Computed values

PBE+D3(BJ) gives a freestanding sheet of MoWS3Se (Pm) (number of layers: 3) an energy of cleavage of 0.59 J/m².
PET-OMat-S (machine-learned potential) predicts that an Al2In3As2Sb3(100) slab (Imm2) (4.4-Å-thick slab) has a surface energy per unit area of 0.37 J/m².
DFT (LDA) predicts that RuNiSi2 (Pmn21) has a computed VBM–CBM gap of 0.00 eV.
r2SCAN+rVV10 gives a neutral Lu interstitial in LuScSi2O7 (C2) (33-atom cell) a total spin moment ms of the cell of 1 Bohr magnetons and a maximum spin magnetic moment on a single atom of 0.146 Bohr magnetons.
PET-OMat-S (machine-learned potential) gives the (110) surface of rutile TiO2 (P42/mnm) (6.5 Å film) a surface energy per unit area of 0.26 J/m². Experimentally, TiO2 (rutile, P42/mnm) has a mean surface energy of 2.2 J/m² (surface enthalpy).
DFT-PBEsol predicts that aluminum indium gallium oxide (Al2InGaO6) (R3) has a volume per atom of 9.7 Å³/atom.
PET-OMat-S (machine-learned potential) predicts that a neutral Al vacancy (next to 10 Al and 2 Ti) in TiAl3 (Cmmm) (36-atom cell, Ti-rich) has a ΔEf of 0.47 eV.
DFT-PBE gives a PbBaSSe(11-20) slab (R3m) (4.5-Å-thick slab) a mean NN distance of 2.791 Å, a film thickness t from the outermost nuclear positions of 2.126 Å and a shortest interatomic distance of 2.676 Å.